{"compound": "Ca4MgO5", "space_group": "I4", "method": "r²SCAN+rVV10", "B_0 [GPa]": 120}
{"compound": "Aurivillius-phase lead bismuth niobate", "space_group": "Cmc2₁", "method": "DFT-HSE06", "net magnetization [Bohr magnetons per atom]": 0.00}